unsupported (100) nanosheet of 8 cation layers taken from cubic rock-salt MgO (Fm-3m), 2×2 cell, with 4 HF taken up on each face per 35 Å² cell | r²SCAN+rVV10 (remark: not checked against measurements; it may have no barrier to the lower form; sensitive to the arrangement of H; only metastable; the k-mesh can miss a band edge) | higher of the two faces' vacuum levels minus the valence band edge energy 8.72 eV | ionisation energy I measured to the lower of the slab's two vacuum levels 6.35 eV | χ (face with higher E_vac) 3.62 eV | electron affinity of the surface with the lower vacuum level 1.25 eV | calculated electronic band gap (counting any surface states) 5.1 eV
diamond-cubic Ge (space group Fd-3m), Ru on Ge's site, neutral | PBEsol (partly with r²SCAN force constants) + T-matrix and Boltzmann transport (remark: the same calculation in r2SCAN missed its lab check; from a small supercell, whose images affect the defect strongly; the host's gap nearly or wholly closes in this functional; sensitive to a small gap between the defect's levels) | threshold defect concentration (10% decrease in lattice thermal conductivity κ_lat, 300 K) 2.7e+19 cm^-3 | threshold defect concentration (50% decrease in lattice thermal conductivity κ_lat, 300 K) 6e+20 cm^-3
iridium monosilicide (IrSi) (space group Pnma), Ir_i | PBEsol + transition-state theory with r²SCAN vibrations (remark: the same calculation in r2SCAN missed its lab check on diffusion in compounds; the perfect crystal would probably distort at 0 K; a lower path may exist; the crystal distorts easily, so it may depend on the cell) | lg D of the migrating defect in the [100] direction (a axis), D in cm² s⁻¹, 300 °C -20.3
dissociation of adsorbed SiCl3N(CH3)2 into adsorbed N(CH3)2 and SiCl3 on the Si-terminated TaSi2(10-12) surface | RPBE//rev-vdW-DF2 | Ea,app (from the gas-phase reactant) 2.03 eV
anatase TiO2 with 2 Y for Ti and 2 Cl for O in 8 formula units, lowest arrangement found, stress-free, space group P-1, the ideal anatase cell's axes a ≤ b, single domain at 0 K and fixed strain | r²SCAN+rVV10 with PBEsol's Born charges and ε∞ (remark: this method missed its lab check; functionals give different forms of the anatase cell) | lowest principal static k-value 15.1 | second-largest eigenvalue of the total (electronic + ionic) dielectric tensor 26.5 | largest principal component of the total (electronic + ionic) static dielectric tensor 53.9
reaction Ru(PhEt)(chd)(g) + 11 O2(g) → Ru(s) + C6H6(g) + 8 CO2(g) + 6 H2O(g), PhEt: ethylbenzene, chd: 1,3-cyclohexadiene | ωB97M(2) with measured sublimation enthalpies (remark: the same calculation in ωB97M-V missed its lab check) | 298 K reaction enthalpy -47.47 eV
aqueous [Cr(C3H4N2)(OH)(H2O)4]²⁺, octahedral, quartet, ligand bound by 1 ring N, protonated at ring N; ligand, in any protonation state: imidazole | B3LYP-D4/C-PCM with no outer waters | harmonic frequency of the highest-energy normal mode 3810 cm-1
gaseous TiEtCl2⁻, triplet, rearranged, anion of: dichloro(ethyl)titanium | ωB97X-D3(BJ) | closest Ti-C distance 2.174 Å | closest Ti-Cl distance 2.353 Å